First-principles data

reaction Rh(acac)(cod)* → Rh(cod)* + acac* on Rh(211) precovered with 11.2 H per nm², 1.78 nm² cell, acac: acetylacetonate, cod: 1,5-cyclooctadiene; r2SCAN+rVV10//rev-vdW-DF2 (remark: the same calculation in rev-vdW-DF2 missed its lab check on clean surfaces' barriers; the clean surface was searched harder than the layer; only an estimate, as no saddle converged; the slab's lower magnetic state isn't used); transition-state destabilisation relative to the clean surface, both energies referenced to the gas (positive = less stable): 1.40 eV
reaction MoO2(acac)2* → MoO2(acac)* + acac* on Mo(110) precovered with 24.0 B per nm², 1.75 nm² cell, acac: acetylacetonate; optB88-vdW//rev-vdW-DF2 (remark: the same calculation in rev-vdW-DF2 missed its lab check on clean surfaces' barriers; the search may have missed a lower arrangement of the layer; the saddle is mainly another motion than the bond's breaking; it binds differently on the clean surface); transition-state destabilisation relative to the clean surface, both energies referenced to the gas (positive = less stable): 3.97 eV
reaction AlH(CH3)2* → AlH(CH3)* + CH3* on Al/Sc-terminated Al3Sc(111) precovered with 2.5 (MeCp) per nm², periodic surface cell of 2.03 square nanometres; optB88-vdW//rev-vdW-DF2 (remark: the same calculation in rev-vdW-DF2 missed its lab check on clean surfaces' barriers; the surface itself rearranges; may include a further rebuilding of the surface; the clean surface's cell may differ in width); transition-state destabilisation relative to the clean surface, both energies referenced to the gas (positive = less stable): 0.45 eV
the reaction Si2H6* → 2 SiH3* on Ni/Si-terminated NiSi(111) precovered with 1.9 dmap per nm², 1.54 nm² cell, dmap: 1-dimethylamino-2-propoxide; r2SCAN+rVV10//rev-vdW-DF2 (remark: the same calculation in rev-vdW-DF2 missed its lab check on clean surfaces' barriers; the layer has a lower arrangement that the search missed; the clean surface's cell may differ in width); transition-state destabilisation relative to the clean surface, both energies referenced to the gas (positive = less stable): -0.08 eV
reaction Ir(EtCp)(cod)* + O* → Ir(cyclo[CCH2CH2CHCHCH2CH2CH])(EtCp)* + OH* on Ir(111) precovered with 5.0 O per nm², 1.61 nm² cell, cod: 1,5-cyclooctadiene; rev-vdW-DF2 (remark: this method missed its lab check on clean surfaces' barriers; a lower path, on which other bonds change too, may exist; only an estimate, as no saddle converged; the clean surface's cell may differ in width); transition-state destabilisation relative to the clean surface, both energies referenced to the gas (positive = less stable): 0.16 eV
the reaction CH3CH2I* → CH2CH2I* + H* on Ru(0001) precovered with 2.9 tmm per nm², 1.02 nm² cell, tmm: trimethylenemethane; optB88-vdW//rev-vdW-DF2 (remark: the same calculation in rev-vdW-DF2 missed its lab check on clean surfaces' barriers; it binds differently on the clean surface; the clean surface's value is doubtful; further bonds break past the saddle); transition-state destabilisation relative to the clean surface, both energies referenced to the gas (positive = less stable): 1.97 eV
reaction Pt(CH3)3(Cp)* → Pt(CH2)(CH3)2(Cp)* + H* on Si-terminated PtSi(011) (axes b < a < c) precovered with 15.8 Si per nm², periodic surface cell of 1.58 square nanometres; rev-vdW-DF2 (remark: this method missed its lab check on clean surfaces' barriers; the search may have missed a lower arrangement of the layer; it binds differently on the clean surface); transition-state destabilisation relative to the clean surface, both energies referenced to the gas (positive = less stable): 0.86 eV
Si3H8* → SiH3SiHSiH3* + H*, Co/Si-terminated CoSi(100), 0.6 iPr-dad nm⁻² precoverage, 1.56 nm² cell, iPr-dad: 1,4-diisopropyl-1,4-diazabutadiene; RPBE//rev-vdW-DF2 (remark: the clean surface's value is doubtful; the clean surface's cell may differ in width); transition-state destabilisation relative to the clean surface, both energies referenced to the gas (positive = less stable): 0.26 eV